Calculated properties

We ran PBEsol on a (100)-oriented orthorhombic RuIr₃O₈ surface in Cmmm (9.5 Å thick film) and found that its near-Fermi-level density of states (DOS, window half-width ≈ 0.2 eV) is 0.618 states/eV per atom.